Computed values

3C-SiC, nitrogen in an interstitial position, 3C polytype, charge +2, spin 1/2, about C2v symmetry, nucleus: N with 1 C at 1.26 Å and 2 Si at 1.85 Å, part of the defect and with the most spin
functional: HSE06
principal ¹⁴N hyperfine value (smallest in size): -5.44 MHz
principal ¹⁴N hyperfine value (middle in size): -6.52 MHz
principal ¹⁴N hyperfine value (largest in size): 78.6 MHz
core-polarization part of the isotropic ¹⁴N hyperfine coupling: -28.8 MHz